{"compound": "Mg12LuMn4Al12", "space_group": "I-42m", "method": "DFT (PBE)", "largest spin moment on one atom [μB]": 3.470}
{"compound": "Pb4SnS5", "space_group": "I4/mmm", "system": "at 8 GPa", "method": "DFT (PBE)", "change in volume [%]": -11.39}
{"compound": "TiTaMo4", "space_group": "Amm2", "system": "+0.8% uniaxial strain along [001]", "method": "DFT (PBE)", "longest distance from Ti to its first shell of neighbours [Å]": 3.213, "mean transverse strain [%]": -0.263}
{"compound": "Fe3Co3Pt2", "space_group": "No. 47", "system": "+2.25% [100] uniaxial strain, lateral dimensions fixed", "method": "DFT (PBEsol)", "mean distance to the nearest neighbour [Å]": 2.563, "shortest distance from Pt to its first shell of neighbours [Å]": 2.574, "longest distance from Pt to its first shell of neighbours [Å]": 2.616}
{"compound": "CdZn5SeTe5", "space_group": "P3m1", "system": "+1.6% biaxial strain in the (11-20) plane", "method": "DFT (PBEsol)", "strain normal to the (11-20) plane [%]": -1.228}
{"compound": "GaB4N3P2", "space_group": "No. 160", "method": "GFN1-xTB (tight binding)", "elastic constant C13 [GPa]": 89.72, "elastic constant C33 [GPa]": 492.5, "elastic constant C44 [GPa]": 109.5}
{"compound": "Pb7SeTe6", "space_group": "No. 12", "method": "DFT (PBE)", "remark": "doubtful: it includes the strain energy of another functional's geometry", "formation energy [eV/atom]": -0.41}
{"compound": "Sr3HfMn2O9", "space_group": "No. 99", "system": "-2.25% biaxial strain in (001), no Poisson relaxation", "method": "DFT (PBEsol)", "density of states within about 0.4 eV of the Fermi level [states/eV per atom]": 0.272, "spin polarisation near the Fermi level [%]": -21.53, "largest spin moment on one atom [μB]": 2.594, "energy relative to the unstrained cell [meV/atom]": 14.47, "mean in-plane stress, positive in tension [GPa]": -9.068}
{"compound": "KLaTi2O6", "space_group": "No. 38", "method": "DFT (PBEsol)", "lattice constant a [Å]": 7.792, "lattice constant b [Å]": 5.489, "lattice constant c [Å]": 5.489, "density [g/cm³]": 5.230, "mean distance to the nearest neighbour [Å]": 2.078}
{"compound": "BaPbTi2O6", "space_group": "No. 123", "method": "PBE+U", "calculated band gap [eV]": 2.38}
{"compound": "beta-Ge3N4", "space_group": "P63/m", "system": "started as P63/m", "method": "DFT (PBEsol)", "lattice constant a [Å]": 8.051, "lattice constant c [Å]": 3.082, "density [g/cm³]": 5.259, "mean distance to the nearest neighbour [Å]": 1.836, "shortest distance from Ge to another atom [Å]": 1.834, "observed": "a = 8.028, c = 3.077 Å (β); Ge3N4 (phase not stated): density 5.2 g/cm³"}
{"compound": "Pb3S2Se", "space_group": "No. 164", "method": "DFT (PBEsol)", "volume [Å³/atom]": 26.6}
{"compound": "GaSnTe2", "space_group": "No. 123", "method": "vdW-DF-cx", "lowest optical phonon at the zone centre (negative if imaginary) [cm⁻¹]": 20.77}
{"compound": "NaLaPb2O6", "space_group": "No. 121", "method": "SevenNet-l3i5+D3(BJ) (machine-learned potential)", "remark": "without LO-TO splitting", "highest zone-center phonon frequency [cm-1]": 586}
{"compound": "SrCaRu2O6", "space_group": "Amm2", "method": "DFT (PBE)", "density of states within about 0.2 eV of the Fermi level [states/eV per atom]": 0.628}
{"compound": "TiSnNbS6", "space_group": "P3m1", "system": "+2% uniaxial strain along [11-20]", "method": "PBE+D3(BJ)", "mean transverse strain [%]": -0.425}